Simulation summary

compound; space group; system; functional; remark; result
K3Bi3HfS8; No. 166; -; r²SCAN+rVV10; -; "mass density 4.85 g/cm³; energy above the convex hull of competing phases 40 meV/atom; cohesive energy per atom 3.87 eV/atom"
InGaS3; No. 36; -; r²SCAN+rVV10; -; formation energy -0.8 eV/atom
L10 iron platinum(101); -; -; DFT (r2SCAN); -; workfunction 4.7 eV
Lu6Hf3N10; No. 12; He interstitial; DFT (r2SCAN); -; "interstitial helium binding energy -0.52 eV; relaxation volume of one He interstitial 1.5 Å3; change in total magnetic moment of the cell on adding one He atom 0.00 μB"
ScHf3Al8; No. 160; -; DFT (r2SCAN); -; formation energy -0.5 eV/atom
Sc2Hf4Ta2C7; No. 12; O in dilute solid solution; DFT (r2SCAN); -; "solution energy of O on the C site -8.97 eV; E_sol(O_C) at the solubility limit -2.23 eV; ΔV per O-for-C substitution -5.1 Å3"
ErRh3Be2(011); No. 74; -; DFT (PBEsol); -; surface energy σ 2.1 J/m^2
pyrite-type SnO2; Pa-3; -; DD-RSH-CAM with spin-orbit coupling; -; offset of the lowest direct gap above the band gap calculated with DD-RSH-CAM 0.12 eV
Ag3TaTe4; No. 6; without spin polarization; DFT (r2SCAN); -; calculated energy gap 0.0 eV
KGaO2; I-42d; -; r²SCAN+rVV10; -; formation energy -2.1 eV/atom
PbP2N4; Pna21; -; hybrid DFT (HSE06); -; calculated energy gap 4.0 eV
GdMgBO4; No. 62; -; DFT (r2SCAN); the magnetic order is undecided; "largest atomic magnetic moment 6.86 μB; magnetisation μ_0M 0.00 T; energy change from FM to the most stable non-FM ordering 0.0 meV per magnetic atom"